First-principles data

r2SCAN+rVV10//rev-vdW-DF2 run on solid Os(C6H8)(C6H6) (C6H8 has SMILES C1=CCCC=C1), molecular crystal, space group P212121, 4 formula units per primitive cell, hypothetical packing copied from the Ru analogue (remark: the same calculation in rev-vdW-DF2 missed its lab check on differences between like compounds; melting and decomposition are ignored) finished: log10 of the vapor pressure in Pa (25 °C) = -2.2, log10 of the vapor pressure in Pa (50 °C) = -0.8, log10 of the vapor pressure in Pa (100 °C) = 1.4, log10 of the vapor pressure in Pa (150 °C) = 3.1, sublimation temperature at a vapor pressure of 1 Torr = 394 K
r2SCAN+rVV10//rev-vdW-DF2 run on solid Pb2(hmds)2(OiPr)2, molecular crystal, space group P-1, 1 formula unit per primitive cell (remark: the same calculation in rev-vdW-DF2 missed its lab check on differences between like compounds; melting and decomposition are ignored) finished: log10 of the vapor pressure in Pa (25 °C) = -7.5, log10 of the vapor pressure in Pa (150 °C) = 0.1, log10 of the vapor pressure in Pa (200 °C) = 2.0, log10 of the vapor pressure in Pa (250 °C) = 3.5, sublimation temperature at a vapor pressure of 1 Torr = 478 K
r2SCAN+rVV10//rev-vdW-DF2 run on solid Cd(diglyme)(hfac)2, molecular crystal, space group P-1, 4 formula units per primitive cell (remark: the same calculation in rev-vdW-DF2 missed its lab check on differences between like compounds; melting and decomposition are ignored) finished: log10 of the vapor pressure in Pa (25 °C) = -7.0, log10 of the vapor pressure in Pa (75 °C) = -3.2, log10 of the vapor pressure in Pa (125 °C) = -0.3, log10 of the vapor pressure in Pa (175 °C) = 1.9, sublimation temperature at a vapor pressure of 1 Torr = 454 K
r2SCAN+rVV10//rev-vdW-DF2 run on solid C9H27Ge3P (SMILES [CH3][Ge]([CH3])([CH3])[P]([Ge]([CH3])([CH3])[CH3])[Ge]([CH3])([CH3])[CH3]), molecular crystal, space group P21/c, 4 formula units per primitive cell, hypothetical packing copied from the Si analogue (remark: the same calculation in rev-vdW-DF2 missed its lab check on differences between like compounds; melting and decomposition are ignored) finished: log10 of the vapor pressure in Pa (0 °C) = -0.7, log10 of the vapor pressure in Pa (25 °C) = 0.7, log10 of the vapor pressure in Pa (50 °C) = 1.9, log10 of the vapor pressure in Pa (100 °C) = 3.7, sublimation temperature at a vapor pressure of 1 Torr = 330 K
PBE0-D4//rev-vdW-DF2 run on solid HgI2, layered structure, space group I41/amd, 8 formula units per primitive cell (remark: the same calculation in rev-vdW-DF2 missed its lab check on differences between like compounds; melting and decomposition are ignored) finished: log10 of the vapor pressure in Pa (25 °C) = -3.6, log10 of the vapor pressure in Pa (75 °C) = -1.2, log10 of the vapor pressure in Pa (125 °C) = 0.5, log10 of the vapor pressure in Pa (175 °C) = 1.9, sublimation temperature at a vapor pressure of 1 Torr = 458 K
rev-vdW-DF2 run on solid C10H20ClN2Sb (SMILES CC(C)(C)[N]1C=C[N](C(C)(C)C)[Sb]1[Cl]), molecular crystal, space group Pbca, 8 formula units per primitive cell (remark: this method missed its lab check on differences between like compounds; melting and decomposition are ignored; the crystal's bond lengths may be wrong, to judge by measurements; the molecule's bonding changes as it leaves the crystal; this functional's sublimation energies depend on the pseudopotentials) finished: log10 of the vapor pressure in Pa (25 °C) = -3.4, log10 of the vapor pressure in Pa (100 °C) = 0.5, log10 of the vapor pressure in Pa (150 °C) = 2.3, log10 of the vapor pressure in Pa (200 °C) = 3.7, sublimation temperature at a vapor pressure of 1 Torr = 417 K
PBE0-D4//rev-vdW-DF2 run on solid Cr(C5H4Me)2, molecular crystal, space group P21/c, 4 formula units per primitive cell (remark: the same calculation in rev-vdW-DF2 missed its lab check on differences between like compounds; melting and decomposition are ignored; this method overstates metal-organics' vapor pressures, on average over tenfold) finished: log10 of the vapor pressure in Pa (25 °C) = 2.0, log10 of the vapor pressure in Pa (75 °C) = 4.0, log10 of the vapor pressure in Pa (125 °C) = 5.4, sublimation temperature at a vapor pressure of 1 Torr = 300 K